At the PBEsol level, TiGeSi (F222) (-0.5% (001) biaxial strain) shows an a-axis lattice constant of 4.853 Å, a lattice parameter b of 8.321 Å, a cell length c of 8.634 Å, a D$_{calc}$ of 5.662 g cm⁻³, a ⟨d$_{NN}$⟩ of 2.569 Å and a min. Si–1NN distance of 2.568 Å.

According to PW91, TaNb2C3 (Immm) (-2% biaxial strain in the (001) plane) has a V/N of 11.0 Å³/atom.